Computed values

- a Si vacancy with added H near the interface of SiO2 on the polar faces of 4H-SiC, 0.7 Å into the 4H-SiC from interface 1, the Si face, (0001), of 4H-SiC against SiO2: hybrid DFT (HSE06) (remark: one site in one model; not checked against measurements) dissociation energy to interstitial H 7.0 Å inside the 4H-SiC, Fermi level at the bottom of the 4H-SiC conduction band 3.25 eV